According to LAK with a full core hole on r²SCAN geometries, an O atom (neighbours Zn at 1.98 Å (which has 4 O), In at 2.13 Å (6 O), Ga at 2.18 Å (5 O), In at 2.20 Å (6 O)) in amorphous InGaZnO$_4$ quenched at 3 K/ps (melt-quench model no. 1, without defects, 1 eV smearing, energy calibration from the experimental ZnO peak position) (remark: such values missed their lab check; a learned potential made the glass) has an onset of the O K-edge absorption (where the cross-section reaches 0.25 Mb) of 532.11 eV, a centroid of the O K-edge absorption (over 528 to 548 eV) of 538.18 eV, a peak energy of the O K-edge absorption (1st of 2 peaks) of 533.8 eV and a peak energy of the O K-edge absorption (2nd of 2 peaks) of 538.5 eV.